bare Co(0001) versus methylated amorphous SiO2 (a model of SiOCH), with 2.8 Si-CH3 and 1.4 OH per nm², initial uptake of bis(ethylcyclopentadienyl)ruthenium after the inhibitor ethanol (100 Pa; a layer with a one-molecule gap in each cell wherever it stays), precursor at 10 Pa by transition-state theory on optB88-vdW//r2SCAN+rVV10 (no better than guessing on published processes) (remark: r2SCAN+rVV10 missed its lab check on sticking probabilities; first steps on ideal surfaces, not a film's selectivity; one patch of a glass that a learned potential made; the slab may have a lower form; this approach missed its lab check on selectivity; uptake on Co(0001) is rough; uptake on SiOCH is rough) -> log10 of the uptake rate on Co(0001) over that on SiOCH (250 °C) 3.2, log10 of the uptake rate on Co(0001) over that on SiOCH (350 °C) 1.9